Computed values

According to r2SCAN+rVV10, the (1 0 0) surface of ScMgAl₂ (I4/mmm, no. 139) has a WF of 3.83 eV.